Computed values

Rh2Ge3Te3 (space group R-3)
functional: r2SCAN+rVV10
ρ: 7.45 g/cc
energy above the convex hull of competing phases: -8 meV per atom
atomization energy per atom: 4.34 eV/atom